crystal & symmetry & case & method & remark & result \\
\hline
Fe2 In1 Zr2 & P4/mbm, tetragonal & Ta at the Zr position, on 1 of 12 sublattice sites & PBEsol & - & near-Fermi-level density of states (DOS, window half-width ≈ 0.4 eV) 0.941 states/eV per atom; spin polarisation in the vicinity of the Fermi level -19.95 %; net magnetic moment of the simulation cell (spin only) 15.13 μ_B; largest atomic spin magnetic moment 1.575 μ_B \\
Y1 Zn2 Zr1 & Fm-3m, cubic & - & vdW-DF3-opt1 & - & near-Fermi-level density of states (DOS, window half-width ≈ 0.4 eV) 0.925 states/eV per atom \\
Pt3TeSe3S2 & Cm & - & TM & - & near-Fermi-level density of states (DOS, window half-width ≈ 0.4 eV) 0.221 states/eV per atom \\
Mg2Pt9Sn & P4/mmm & - & HSE06 & - & near-Fermi-level density of states (DOS, window half-width ≈ 0.4 eV) 0.542 states/eV per atom \\
Ca2 Ir1 La2 & P2/m, monoclinic & Pt at the Ir position, on 1 of 6 sublattice sites & LDA & - & near-Fermi-level density of states (DOS, window half-width ≈ 0.4 eV) 1.027 states/eV per atom \\
C1 N4 V1 W4 & P3m1, trigonal & neutral W vacancy (site 4 of 4), 40-atom host supercell & PBEsol & - & near-Fermi-level density of states (DOS, window half-width ≈ 0.4 eV) 0.339 states/eV per atom \\
Fe1 Ir7 & I4/mmm, tetragonal & Cu at the Fe position, on 1 of 4 sublattice sites & r2SCAN & - & near-Fermi-level density of states (DOS, window half-width ≈ 0.4 eV) 0.828 states/eV per atom; spin polarisation in the vicinity of the Fermi level -1.65 %; net magnetic moment of the simulation cell (spin only) 4.592 μ_B; largest atomic spin magnetic moment 3.339 μ_B \\
Al1 O4 W1 & Cmmm, orthorhombic & Re at the W position, on 1 of 4 sublattice sites & HSE06 & doubtful: the cells may differ in a second way, such as a distortion that only some of them made, so their differences needn't come from the stated change & near-Fermi-level density of states (DOS, window half-width ≈ 0.4 eV) 0.000 states/eV per atom; largest atomic spin magnetic moment 0.533 μ_B \\